Computed values

| crystal | case | theory | remark | breaking Mo-Br bond distance at the TS [Å] | q_ads(TS), net Bader charge [e] | ZPE(TS) − ZPE(reactant state) [eV] |
|---|---|---|---|---|---|---|
| the reaction MoO2Br2* → MoO2Br* + Br* on Mo(110) precovered with 10.7 CO per nm² | 1.12 nm² cell | rev-vdW-DF2 | the saddle has no imaginary mode on a rigid slab | 3.54 | -1.07 | 0.01 |